{"formula": "a-SiO2/a-InGaZnO4 interface with a nearby oxygen vacancy", "case": "5.9 Å into the amorphous SiO2 from interface 2, total charge 0, reaction: Si-Si + a free H atom → Si• + H-Si, or a bridge of H", "xc": "HSE06", "remark": "one path at one site in one model; not checked against measurements", "forward barrier height [eV]": 0.06}
{"formula": "clean In2O3(111) slab with the bixbyite structure", "case": "reaction InCl3* + CO(g) → InCl3(CO)* at a top In atom (originally bonded to 5 O), 1.78 nm² surface cell", "xc": "ωB97M-V//r2SCAN+rVV10", "remark": "not checked against measurements; a state may be metastable; the last uptake includes an O atom's return to its site", "reaction energy of the ligand uptake step [eV]": 0.43}
{"formula": "the gas-phase dissociative electron attachment e⁻ + Hf(MeCp)(NMe2)3 → Hf(NMe2)3⁻ + MeCp", "xc": "ωB97M-V//ωB97X-D3(BJ)", "remark": "not checked against measurements", "thermochemical threshold at 0 K [eV]": 4.30}
{"formula": "β-silicon nitride", "case": "C–C defect pair (C_Si–C_N), charge +2, C1 but nearly Cs symmetry, local vibrational mode: the 3rd highest of 3, shared by the defect's C and C, in a phonon gap", "xc": "PBEsol at r2SCAN's lattice", "remark": "its lab check passed, but had no case like this; may lie within the host's longitudinal optical band", "harmonic vibrational frequency [cm⁻¹]": 740}
{"formula": "bare Ru(0001)", "case": "reaction Ru(EtCp)2 → C14H17Ru* + H* (by C-H scission; Ru(EtCp)2 = bis(ethylcyclopentadienyl)ruthenium) at a full inhibitor layer of trimethoxy(propyl)silane (bound by Si(nPr)(OMe)3 → SiC6H15O3* + ½ H2; 1.9 per nm²), 1.57 nm² cell", "xc": "r2SCAN+rVV10", "remark": "an unconfirmed saddle", "Bader charge of the reacting C atom at the transition state [e]": -0.16, "Bader charge of the reacting H atom at the transition state [e]": -0.04}
{"formula": "nitrogen substituting for oxygen in amorphous indium gallium zinc oxide (In:Ga:Zn = 2:1:1)", "case": "O site, original bond lengths 1.84 Å (Ga), 1.86 Å (Zn), 2.14 Å (In)", "xc": "r2SCAN", "remark": "a learned potential made the glass; not checked against measurements, and a related check on crystals missed; one site in one model; includes a lasting rearrangement of the glass", "transition level ε(+1/−1) measured from the VBM [eV]": 0.86}
{"formula": "melt-quenched amorphous InGaZnO4 (quench rate 270 K/ps)", "case": "O atom (bonded to 1 In and 2 Ga; 2.71 Å from the defect) at an O vacancy holding one H (charge +1; as H on metal; the missing O was bonded to 1 In, 1 Ga and 2 Zn; nearest metals Zn at 1.6 Å, In at 2.2 Å, Zn at 2.6 Å, Ga at 3.1 Å and In at 3.4 Å)", "xc": "r2SCAN", "remark": "not checked against measurements; a learned potential made the glass; includes a lasting rearrangement of the glass; without the cell's charged background, about 0.2 eV higher per unit of positive charge; with the core hole its sign may differ", "O 1s binding energy shift without final-state effects, relative to the O average in the defect-free film [eV]": -0.14, "initial-state ΔBE(O 1s) vs. the same atom without the defect [eV]": -0.54}
{"formula": "silicon (Si)", "sg": "Fd-3m, cubic", "case": "decohesion at a (111) layer of indium atoms substituting for silicon, 1.95 In atoms/nm² (1 per 4 primitive surface cells), charge-neutral supercell, cleaved between atomic layers 2.36 Å apart", "xc": "r2SCAN", "remark": "on a k-mesh that may miss the band edges", "calculated energy gap Eg with the separation across the cleavage plane rigidly increased by 0.25 Å [eV]": 0.00, "calculated energy gap Eg with the separation across the cleavage plane rigidly increased by 0.45 Å [eV]": 0.00, "calculated energy gap Eg with the separation across the cleavage plane rigidly increased by 0.6 Å [eV]": 0.00, "calculated energy gap Eg with the separation across the cleavage plane rigidly increased by 0.65 Å [eV]": 0.00, "calculated energy gap Eg with the separation across the cleavage plane rigidly increased by 0.9 Å [eV]": 0.00, "calculated energy gap Eg with the separation across the cleavage plane rigidly increased by 1.4 Å [eV]": 0.00}